{"formula": "dititanium carbide (Ti2C)", "sg": "Pnma", "case": "(100) face, film 14.9 angstroms in thickness", "xc": "PBEsol", "E_surf [J m⁻²]": 2.91}
{"formula": "TiV6Mn2", "sg": "C2/m", "case": "(100) surface, 4.4 Å film", "xc": "r2SCAN+rVV10", "remark": "doubtful", "E_surf [J m⁻²]": 2.73}
{"formula": "NbNi8", "sg": "I4/mmm", "case": "(100) face, film 7.5 angstroms in thickness", "xc": "HSE06", "remark": "doubtful: it includes the strain energy of another functional's geometry", "E_surf [J m⁻²]": 1.65}
{"formula": "half-Heusler HfRhAs", "sg": "F-43m", "case": "(110) face, film 6.4 angstroms in thickness", "xc": "LDA", "remark": "doubtful: it includes the strain energy of another functional's geometry", "E_surf [J m⁻²]": 2.05}
{"formula": "MgAgF4", "sg": "P2_1/c", "case": "(001) face, film 8.1 angstroms in thickness", "xc": "PBEsol", "E_surf [J m⁻²]": 0.49}
{"formula": "rubidium iodate (RbIO3)", "sg": "Pmn2_1", "case": "(110) face, film 10.9 angstroms in thickness", "xc": "LDA", "remark": "doubtful: it includes the strain energy of another functional's geometry", "E_surf [J m⁻²]": 0.37}
{"formula": "Mg3YZn3", "sg": "P63/m", "case": "(0001) surface, 11.4 Å film", "xc": "HSE06", "remark": "doubtful: it includes the strain energy of another functional's geometry", "E_surf [J m⁻²]": 1.01}
{"formula": "HgSnBi2", "sg": "Fm-3m", "case": "(110) surface, 10.8 Å film", "xc": "HSE06", "remark": "doubtful: it includes the strain energy of another functional's geometry", "E_surf [J m⁻²]": 0.20}
{"formula": "MgNbRuAl", "sg": "F-43m", "case": "(110) face, film 13.3 angstroms in thickness", "xc": "PET-MAD-S 1.6 (machine-learned potential)", "E_surf [J m⁻²]": 1.65}
{"formula": "Na2HgSnSe4", "sg": "I-4", "case": "(100) face, film 6.7 angstroms in thickness", "xc": "PBEsol", "E_surf [J m⁻²]": 0.23}
{"formula": "RhPd", "sg": "P3m1", "case": "(11-20) face, film 8.1 angstroms in thickness", "xc": "r2SCAN", "E_surf [J m⁻²]": 2.09}
{"formula": "Y5CuGa4", "sg": "P4/mmm", "case": "(101) face, film 6.8 angstroms in thickness", "xc": "r2SCAN+SOC", "remark": "doubtful: it includes the strain energy of another functional's geometry", "E_surf [J m⁻²]": 1.29}
{"formula": "Ru4FeGa5", "sg": "P4/mmm", "case": "(110) face, film 8.4 angstroms in thickness", "xc": "r2SCAN", "remark": "doubtful: it includes the strain energy of another functional's geometry", "E_surf [J m⁻²]": 1.58}
{"formula": "Ca5MgS6", "sg": "C2/m", "case": "(010) surface, 11.8 Å film", "xc": "LDA", "remark": "doubtful: it includes the strain energy of another functional's geometry", "E_surf [J m⁻²]": 1.06}
{"formula": "zinc tungstate (ZnWO4)", "sg": "P2_1/c", "case": "(010) face, film 4.7 angstroms in thickness", "xc": "WC", "remark": "doubtful: it includes the strain energy of another functional's geometry", "E_surf [J m⁻²]": 0.54}
{"formula": "Mg2Cd3S5", "sg": "R-3m", "case": "(11-20) face, film 3.8 angstroms in thickness", "xc": "PBEsol", "E_surf [J m⁻²]": 0.59}
{"formula": "Hf3Pt2NiAl3", "sg": "P-62m", "case": "(10-10) face, film 12.2 angstroms in thickness", "xc": "LDA", "remark": "doubtful: it includes the strain energy of another functional's geometry", "E_surf [J m⁻²]": 2.55}
{"formula": "Rh2Pt", "sg": "I4/mmm", "case": "(100) surface, 5.4 Å film", "xc": "PBEsol", "E_surf [J m⁻²]": 2.73}
{"formula": "MgPt5Al2", "sg": "I4/mmm", "case": "(100) face, film 10.0 angstroms in thickness", "xc": "HSE12", "remark": "doubtful: it includes the strain energy of another functional's geometry", "E_surf [J m⁻²]": 1.82}
{"formula": "Ag9Cu", "sg": "P4/m", "case": "(101) surface, 13.5 Å film", "xc": "PBEsol", "E_surf [J m⁻²]": 1.27}
{"formula": "Pd4Ag", "sg": "Immm", "case": "(010) face, film 7.8 angstroms in thickness", "xc": "r2SCAN", "E_surf [J m⁻²]": 1.59}
{"formula": "MgHgI2", "sg": "R-3m", "case": "(11-20) face, film 12.3 angstroms in thickness", "xc": "optPBE-vdW", "remark": "doubtful: it includes the strain energy of another functional's geometry", "E_surf [J m⁻²]": 0.19}
{"formula": "CoNiCu3Al5", "sg": "P4mm", "case": "(110) face, film 4.1 angstroms in thickness", "xc": "PET-OMat-S (machine-learned potential)", "E_surf [J m⁻²]": 1.32}
{"formula": "B2CS", "sg": "I-42d", "case": "(110) face, film 7.3 angstroms in thickness", "xc": "MACE-MPA-0+D3(BJ) (machine-learned potential)", "E_surf [J m⁻²]": 1.12}